Computed values

ordered Ta0.3Nb0.7 (C2/m) / r2SCAN, from the optical spectrum / plasma frequency ω_p of the free electrons: 7.59 eV
Mn3Pt5 (Cmmm) / r2SCAN, from the optical spectrum / plasma frequency ω_p of the free electrons: 4.51 eV
Sr5Bi3O12 (P-1) / r2SCAN, from the optical spectrum / plasma frequency ω_p of the free electrons: 1.20 eV
Y2GeAs (R-3m) / r2SCAN+rVV10, from the optical spectrum / plasma frequency ω_p of the free electrons: 4.06 eV